Computed values

Q: What does optB86b-vdW give for AuGaI₄ (No. 13)?
A: The formation energy per atom is -0.25 eV/atom.